Computed values

[Ir(C₃H₄N₂)(H₂O)₅]³⁺ dissolved in water, octahedral, singlet, ligand bound by 1 ring N, protonated at ring N; ligand, in any protonation state: imidazole | ωB97M-V/SMD//B3LYP-D4 with no outer waters | Wiberg bond order from Ir to the ligand's ring N: 0.55 | lowest Wiberg bond order from Ir to water: 0.30 | highest Wiberg bond order from Ir to water: 0.39